Computed values

According to rev-vdW-DF2 with spin-orbit coupling, a 4-layer stack of GaS in AbbA BaaB AbbA BaaB stacking (sites lettered from the bottom, anions in capitals) (remark: not checked against measurements) has a share of the conduction band minimum on layer 1 from the bottom of 19 %, a share of the conduction band minimum on layer 2 from the bottom of 31 %, a share of the conduction band minimum on layer 3 from the bottom of 31 % and a share of the conduction band minimum on layer 4 from the bottom of 19 %.